First-principles data

| Crystal | Space group | Case | Method | Volume [Å³/atom] |
|---|---|---|---|---|
| FeNO2F6 | Cmmm | at 6 GPa | rVV10 | 10 |
| TiVCN | P2/m | - | PBEsol | 9 |